ScRh2Ni (space group P4/mmm), Pt substituting for Ni, 1 in 8
functional: HSE06
ΔE_sub: -1.18 eV

Co3Rh2PtNi2 (space group Cm)
functional: r2SCAN
formation enthalpy: -0.02 eV/atom

CrRh6Pd (space group P4/mmm)
functional: r2SCAN
remark: doubtful
net spin moment: 0.02 μ_B/atom

BaPt2Zn4 (space group P4_2/mnm), (100) facet, 11.8-Å-thick slab
functional: HSE06
density of states within about 0.2 eV of the Fermi energy: 0.294 states/eV per atom

ScHfZn2 (space group P4/mmm)
functional: PBEsol
Debye temperature Θ_D from the average sound velocity: 302.7 K

Ta16Ru2C9 (space group C2/m), intermediate pair
functional: PBEsol
remark: doubtful
defect pairing energy (negative when pairing is favourable): -0.127 eV

CdInGaO4 (space group Cm), neutral In vacancy (VIn) (6-fold site), 28-atom host supercell
functional: LDA
theoretical largest spacing between adjacent energy levels near the Fermi level: 0.470 eV
theoretical energy gap between occupied and unoccupied states: 0.000 eV

CsKZn2Sb2 (space group C2/m)
functional: PET-MAD-S 1.6 (machine-learned potential)
average volume per atom: 33.5 Å3/atom

Cs2AgAs (space group Cmcm), neutral Cs vacancy (VCs), 32-atom host supercell
functional: r2SCAN
total magnetization of the cell: 0.990 Bohr magnetons
maximum local spin moment: 0.079 Bohr magnetons

AuCuInSn3 (space group P3m1), neutral Au vacancy (VAu) (next to 1 Au, 1 In and 6 Sn), 36-atom host supercell
functional: PBEsol
density of states within about 0.4 eV of the Fermi energy: 0.416 states/eV per atom

Pt4Cu5Ge (space group P-1), (100) surface, 8.5 Å film
functional: PBEsol
density of states within about 0.2 eV of the Fermi energy: 0.400 states/eV per atom

HfSnPtS6 (space group P312), ultrathin sheet, layer count 2
functional: rVV10
theoretical energy gap: 1.32 eV

Cd3SSeTe (space group P63mc), (10-10) surface, 3.8 Å film
functional: r2SCAN
surface energy per unit area: 0.26 J/m²

ordered Sc0.25In0.5Al0.25N (space group R3m), (11-20) facet, 7.9-Å-thick slab
functional: r2SCAN+D3(BJ)-ATM
surface energy per unit area: 2.35 J/m²

NaMoF6 (space group Fm-3m), (001) facet, 8.4-Å-thick slab
functional: r2SCAN
net spin moment: 0.12 μ_B/atom

La4SnSe3 (space group I4/mmm), (100) facet, 15.4-Å-thick slab
functional: r2SCAN+SOC
remark: doubtful: it includes the strain energy of another functional's geometry
surface energy per unit area: 0.56 J/m²

NaSmTe2 (space group R-3m)
functional: HSE06
maximum local spin moment: 5.146 Bohr magnetons

LaRhGa (space group P-62m), (10-10) surface, 12.3 Å film
functional: HSE06
theoretical energy gap: 0.00 eV

Ta2MoN3 (space group P-6m2), (11-20) surface, 5.8 Å film
functional: r2SCAN+rVV10
remark: doubtful: it includes the strain energy of another functional's geometry
surface energy per unit area: 3.10 J/m²

Zr6AlTe2 (space group P31m), P-for-Te substitution (PTe), on 1 of 6 sublattice sites
functional: r2SCAN
lattice constant a: 7.542 Å
lattice constant c: 3.967 Å
average distance from the dopant site to its 9 nearest neighbors: 2.866 Å
relative change in mean atomic volume: -1.865 %

PbS2 (space group Pnnm), (010) facet, 10.5-Å-thick slab
functional: HSE06
electron affinity (EA): 3.16 eV

AuCuSeS3 (space group P2_1/m)
functional: PET-MAD-S 1.6 (machine-learned potential)
Voigt–Reuss–Hill shear modulus: 22.72 GPa
polycrystalline Young's modulus (Hill): 57.20 GPa
Voigt-Reuss-Hill Poisson ratio ν_VRH: 0.259
polycrystalline longitudinal sound velocity: 3.480 km s⁻¹
polycrystalline transverse sound velocity: 1.985 km s⁻¹
Debye temperature Θ_D from the average sound velocity: 238.4 K

CoPt3Ni3 (space group Imm2)
functional: r2SCAN
average volume per atom: 12.9 Å3/atom

ordered CdSn2Se0.5S2.5 (space group Amm2)
functional: r2SCAN+rVV10
density of states within about 0.4 eV of the Fermi energy: 0.067 states/eV per atom
alloy formation enthalpy from the I4/mmm parent compounds CdSn2S3 and CdSn2Se3: 6.388 meV atom⁻¹